Computed values

| compound | space group | system | functional | result | expt. |
|---|---|---|---|---|---|
| alpha-As₂Se₃ | - | - | r²SCAN+rVV10 | density 4.91 g/cc; E_compound − E_competing phases -34 meV/atom; cohesive energy 2.98 eV atom⁻¹ | density 4.85 g/cm³ (monoclinic, single crystal, 293 K); As2Se3 (phase not stated): cohesive energy 2.93 eV per atom (heats of formation) |
| orthorhombic RbCo₂TeO₆ | Ama2 | - | r²SCAN+rVV10 | net spin moment 0.0 μ_B/atom | - |
| hexagonal CsTiI₃ | P6₃/mmc | - | r²SCAN+rVV10 | density 4.80 g/cc; E_compound − E_competing phases -38 meV/atom; cohesive energy 3.32 eV atom⁻¹ | - |
| orthorhombic Ca₂IrAlP₂ | Ibam | - | vdW-DF3-opt2 | density 5.50 g/cc; E_compound − E_competing phases 320 meV/atom; DOS at EF 0.33 per eV per atom | - |
| ThFe8Al4 | I4/mmm | double counting: fixed, kelvin: 600 | PBEsol+DMFT at 600 K with a fixed double counting | proportion of states on the magnetic ions at the poorer edge of the DMFT band gap, defined as 0 if the gap is absent or set by a broad band 0.0 % | - |
| Cs2AuSb | Cmcm | - | DFT (r2SCAN) | heat of formation -0.6 eV atom⁻¹ | - |
| LaPdBi | P63mc | - | DFT (r2SCAN) | volume per atom 26 Å³/atom | - |
| tetragonal Ni₃Si | I-4 | - | DFT (r2SCAN) | heat of formation -0.4 eV atom⁻¹ | Ni3Si (Pm-3m): formation enthalpy -149.1 kJ/mol (298 K) |
| monoclinic LiSr₂Fe₂N₃ | C2/c | - | DFT (r2SCAN) | density 4.56 g/cc; E_compound − E_competing phases -76 meV/atom; cohesive energy 4.31 eV atom⁻¹ | - |
| Ca2P2S6 | P21/c | - | r²SCAN+rVV10 | calculated smallest valence-to-conduction band separation at the same k-point 3.49 eV | - |
| hexagonal NaBaSb | P6₃/mmc | - | HSEsol | heat of formation -1.0 eV atom⁻¹ | - |
| tetragonal Cu₃MgS₄ | P-4m2 | - | r²SCAN+rVV10 | volume per atom 18 Å³/atom | - |
| Pb2AlAsO6 | R3 | - | r²SCAN+rVV10 | bulk modulus B0 46 GPa | - |
| monoclinic Na₂CrMoS₄ | P2/m | - | DFT (r2SCAN) | volume per atom 18 Å³/atom | - |
| Ta2N | P-3m1 | - | DFT (r2SCAN) | calculated bandgap 0.0 eV | Ta2N (phase not stated): band gap 0 eV (metallic, no gap) |
| Al2Si3O8(OH)2·H2O | P1 | - | r²SCAN+rVV10 | volume per atom 10 Å³/atom | - |